Task: estimate the r2SCAN+rVV10//rev-vdW-DF2 result for the formation of C* and F* from surface-bound CF on the (0001) facet of Ru with preadsorbed I at an areal density of 5.9 nm⁻² (1.02 nm² surface supercell) (remark: the same calculation in rev-vdW-DF2 missed its lab check on clean surfaces' barriers).
Answer: barrier height from the adsorbed reactant to the transition state 1.11 eV, reverse reaction barrier with respect to separately adsorbed products 1.38 eV and ETS(covered) − ETS(clean), both relative to the gas phase 0.63 eV